Br⁻ + AlBr<sub>2</sub>⁺ ion-pair channel of gas-phase AlBr<sub>3</sub> under electron impact | CCSD(T)//ωB97X-D3(BJ) (remark: not checked against measurements) | thermochemical threshold energy at 0 K 8.48 eV
perovskite CaZrO3, (111) film at 0% biaxial strain, space group P21/c, pseudocubic axes a ≤ b ≤ c, single domain at 0 K and fixed strain | DFT (LDA) (remark: not checked against measurements) | mean static permittivity 38.2 | static permittivity normal to the film 38.1 | static permittivity along a 55.7 | static permittivity along b 29.5 | static permittivity along c 29.5